First-principles data

With PBE0-D3(BJ), we obtain for the gas-phase reaction cyclo[C(CH3)CH2CH2CH2CH] → cyclo[C(CH3)CHCH2CHCH] + H2 (remark: not checked against measurements) a molar reaction enthalpy at 298 K of 114.2 kJ/mol and an entropy of reaction at 298 K and 1 bar of 116 J/(mol K).
With r²SCAN, we obtain for an O atom (bonded to 1 Ga and 2 Zn; 2.77 Å from the defect) at an O vacancy (charge +2; the missing O was bonded to 2 Ga and 1 Zn; nearest metals Ga at 2.1 Å, Zn at 2.2 Å, Ga at 2.6 Å, Zn at 3.0 Å and In at 3.2 Å) in InGaZnO<sub>4</sub> in the amorphous state (remark: such values missed their lab check; a learned potential made the glass) a ¹⁷O QCC (C_Q) of 5.59 MHz and an electric-field-gradient (EFG) asymmetry η of 0.35.
With r²SCAN, we obtain for Pca2_1 ZrO<sub>2</sub>:(La,Ti) with 6.25% La and 3.12% Ti on the cation sublattice and 1.56% charge-compensating V_O on the O sublattice (σ = 0, single SQS configuration, Zr<sub>29</sub>La<sub>2</sub>TiO<sub>63</sub>) (remark: not checked against measurements) a unit-cell edge length a of 5.312 Å, a cell length b of 5.094 Å and a c of 5.135 Å.
With ωB97X-D3(BJ), we obtain for gaseous HfMeCl3⁻ (doublet, anion of: trichloro(methyl)hafnium) a Hf–C interatomic distance of 2.248 Å, a distance between the central Hf atom and a coordinating Cl atom of 2.439 Å, a smallest C–Hf–Cl valence angle of 94 °, a max. bond angle C-Hf-Cl of 135 °, a smallest angle between two Hf–Cl bonds at the same Hf atom of 99 ° and a largest ∠Cl–Hf–Cl of 147 °.
Calculations on the asymmetric 64° (8 -9 1 12)/(3 2 -5 -18) grain boundary in hcp Ru with RPBE (remark: not checked against measurements) yield a GBE of 1.92 J/m^2.
With PBEsol, we obtain for Al-substituted Si site in an a-SiO<sub>2</sub> stack with W(110) electrodes on both sides and 1.8 more O per square nanometre (within the amorphous SiO<sub>2</sub> layer, d = 3.0 Å from the electrode's outermost plane, interface 1, 4 O neighbours, 8.8×10¹³ cm^-2) (remark: one site in one model; includes another atom's leaving its site; includes a wider rearrangement of the stack; not checked against measurements) a formation energy at the electrode's Fermi level (against fcc Al and Si) of -2.09 eV.
With PBE0-D3(BJ) on r²SCAN+rVV10 geometries, we obtain for the reaction Si-C + NH3 → Si-NH2 + H-C of one molecule with one Si-C bond in SiBCN glass (H atomic fraction 8%, model stoichiometry Si<sub>28</sub>B<sub>24</sub>N<sub>54</sub>C<sub>8</sub>H<sub>10</sub>) (at one 1.77 Å bond picked for a low transition state and for a low product, with the attacked Si bonded to 2 N and 1 C, and the leaving C to 1 B and 2 Si at angles of 110° and 117° to the bond) (remark: the glass is a bond-switching model; this glass's gap and easiest reactions may be those of defects) a calculated HOMO–LUMO gap at Γ of the initial molecule-free cell of 4.09 eV and a calculated supercell band gap at Γ with the unreacted molecule nearby of 4.01 eV.
Calculations on a (111)-oriented orthorhombic ScSi surface [#63] (outer planes as cut: Sc/Si/Si/Sc at depths of 0.0/0.1/1.9/2.0 Å, axes: 4.0 × 9.9 × 3.7 Å) with r²SCAN+rVV10//rev-vdW-DF2 (remark: not checked against measurements) yield a workfunction of 3.47 eV.